Compound, Space group, System, Method, Remark, CBM effective mass [m₀]
C5H8Te3, C2/c, at 6 GPa, r²SCAN+D3(BJ), -, 0.27
Rb2GeClBr5, I4mm, -, r2SCAN, -, 0.39
Sr3Ca5Ni2S12, R32, -, r2SCAN, -, 0.55
C6H10O6, C2, at p = 4 GPa, r²SCAN+D3(BJ), -, 5.88
r-boron nitride, -, at p = 1.5 GPa, HSE06, -, 0.47
Ba2AlBiO6, Fm-3m, -, MS2, doubtful: the gap is so narrow that the bands may be inverted, 0.12
LiGaSe2, I-42d, on the lattice of LiAlSe2, HSE06, -, 0.26
BaCF, C2/m, under +1.5% shear between [100] and [010], N12, doubtful, 0.96
Sb4SSe3Te2, R3m, "biaxial ε∥ = -3%, (0001) plane", r²SCAN+D3(BJ), -, 0.25
Li10SiP2S12, P42mc, -, PBEsol, -, 0.54
Cd3MgZn2Se5Te, Cm, under +0.75% shear between [100] and [010], PBEsol, -, 0.08
MgZnGa2Al2O8, Imm2, "biaxial ε∥ = -1.5%, (001) plane", PBEsol, -, 0.31